Crystal, Space group, Functional, Valence-band separation Ev1 − Ev2 [eV]
orthorhombic ErBiGeO₅, Pbca, r2SCAN meta-GGA, 0.00